1T-VS2 was studied in LDA+SOC, where its net magnetization equals 0.00 μB per atom.
Within vdW-DF-cx, a sheet of monoclinic KOsOBr4 (C2/m, No. 12) (1L) (remark: doubtful) is found to have a net magnetization of 0.00 μB per atom.
the rhombohedral KUF6(11-20) surface (R-3, No. 148) (11.5-Å-thick slab) was studied in HSE06, where its net magnetization equals 0.12 μB per atom.
A sheet of rhombohedral HfZrVS6 (R3, No. 146) (layer count 2) was studied in LDA, where its net magnetization equals 0.11 μB per atom.
Within r²SCAN, the (11-20) surface of Ru2CoNi2Al3 (R3m) (8.2 Å film) is found to have a net magnetization of 0.44 μB per atom.
monoclinic MnNi4Ge (C2/m, No. 12) was studied in HSE06, where its net magnetization equals 1.04 μB per atom.
A (100) film of Mn2Pt5Zn (thickness ≈ 8 Å, indexed as {110} in the underlying cubic cell, V substituted for the outermost Mn) was studied in r²SCAN, where its net magnetization equals 0.90 μB per atom.
Within rMS-RPBEl, FeAl (Imma) is found to have a net magnetization of 1.01 μB per atom.